{"formula": "TaC on 1.8 nm HfO2 and 0.7 nm SiO2, cap plane with 1 Ti, oxygen plane with 2 N", "xc": "VASP (PBE)", "threshold voltage [V]": 0.443, "log₁₀ J_g [A/cm²]": -4.61, "EWF [eV]": 4.65}
{"formula": "TiC on 1.8 nm HfO2 and 0.7 nm SiO2, oxygen plane with 3 C, contact plane with 4 Ta", "xc": "Our DFT code (PBE)", "threshold voltage [V]": 0.205, "log₁₀ J_g [A/cm²]": -3.47, "channel charge Q_ch/q [10¹²/cm²]": 7.59, "EWF [eV]": 4.41, "work of separation W_sep [J m⁻²]": 8.01}
{"formula": "HfN on 2.1 nm HfO2 and 0.5 nm SiO2, oxygen plane with 2 C and 1 N", "xc": "drift-diffusion with the PBEsol/HSE06 barrier", "threshold voltage [V]": 0.181, "channel charge Q_ch/q [10¹²/cm²]": 9.12}
{"formula": "TiN gate on 2.3 nm HfO₂ with a 0.5 nm SiO₂ interfacial layer and 3 C in the oxygen plane", "xc": "VASP (PBE)", "threshold voltage [V]": 0.277, "channel charge Q_ch/q [10¹²/cm²]": 7.00, "EWF [eV]": 4.48}
{"formula": "MoC electrode on a HfO₂/SiO₂ bilayer (2.1 nm/0.7 nm) with the oxygen plane missing 3 of its atoms, the contact plane missing 4 and the second plane containing 3 nitrogen", "xc": "VASP (PBE)", "threshold voltage [V]": -0.228, "log₁₀ J_g [A/cm²]": -2.84, "channel charge Q_ch/q [10¹²/cm²]": 14.3, "EWF [eV]": 3.98}
{"formula": "WC on 2.3 nm HfO2 and 0.5 nm SiO2, cap plane with 1 Y, oxygen plane with 3 C", "xc": "VASP (PBE)", "threshold voltage [V]": 0.516, "log₁₀ J_g [A/cm²]": -6.20, "channel charge Q_ch/q [10¹²/cm²]": 2.85, "EWF [eV]": 4.72}
{"formula": "ZrN on 1.9 nm HfO2 and 0.7 nm SiO2, oxygen plane with 3 N, contact plane with 4 Ga", "xc": "drift-diffusion with the PBEsol/HSE06 barrier", "threshold voltage [V]": 0.708}
{"formula": "NbC gate on 2.8 nm HfO₂ with a 0.6 nm SiO₂ interfacial layer and 1 N in the oxygen plane", "xc": "drift-diffusion with the PBEsol/HSE06 barrier", "threshold voltage [V]": -0.377}
{"formula": "high-k/metal gate stack of NbN over 2.5 nm HfO₂ over 0.4 nm SiO₂ with 3 N incorporated in the oxygen plane and 4 Pt in the contact plane", "xc": "VASP (PBE)", "threshold voltage [V]": 0.921, "log₁₀ J_g [A/cm²]": -11.6, "channel charge Q_ch/q [10¹²/cm²]": 0.000203, "EWF [eV]": 5.12}
{"formula": "VN/HfO₂ (2.1 nm)/SiO₂ (0.7 nm) gate stack with 1 Sc and 2 Zr in the cap plane, 3 vacancies in the oxygen plane and 4 vacancies in the contact plane", "xc": "Our DFT code (PBE)", "threshold voltage [V]": 0.481, "log₁₀ J_g [A/cm²]": -6.26, "channel charge Q_ch/q [10¹²/cm²]": 2.93, "EWF [eV]": 4.69, "work of separation W_sep [J m⁻²]": 6.81}